At the r2SCAN-L level, a 2D sheet of NbSe5 (remark: doubtful) shows a work function of 4.29 eV.

At the DFT-r2SCAN level, a thin (001)-oriented layer of MgSe3Y2 (film thickness ~9 Å, plane indexed on the ordered lattice, Sc replacing the outermost Y atoms) shows a work function of 2.22 eV.

According to GAM, a thin (101)-oriented layer of AlCu4Sc5 (around 13 Å thick, {510} surface in the parent cubic setting, substitutional Pd on the outermost Cu sites) (remark: doubtful) has a work function of 3.63 eV.

At the DFT (LDA) level, the (10-10) surface of IrPd2Te6 (space group P-31m) (6.2 Å film) shows a work function of 5.28 eV.

At the HSE06+D3(BJ) level, a sheet of NbW3S8 (space group Pm) (2 layers) shows a work function of 6.05 eV.

At the DFT-PBEsol level, the CGe11(100) surface (space group C2) (4.1 Å thick) shows a work function of 4.56 eV.

At the r2SCAN+SOC level, the (110) surface of Sc3AgIn2 (space group P4/mmm) (4.7 Å film) shows a work function of 3.71 eV.

At the DFT-r2SCAN level, the (010) surface of Ta5Co (space group Cmmm) (13.3 Å film) shows a work function of 4.67 eV.

According to DFT-PBEsol, the Ge2Nb2Ta(100) surface (space group P4/mbm) (10.2 Å thick) has a work function of 4.33 eV.

According to DFT-r2SCAN, the FeMnSnTa(110) surface (space group F-43m) (10.7 Å thick) has a work function of 4.57 eV.

According to DFT (LDA), phosphorus replacing selenium (P_Se) (site 1 of 3) in a sheet of Hf2PtS3Se3 (1-in-9 replacement) (remark: doubtful) has a work function of 6.02 eV.

At the DFT-r2SCAN level, the (101) surface of Mg2Pt (space group I4/mcm) (18.9 Å film) shows a work function of 3.88 eV.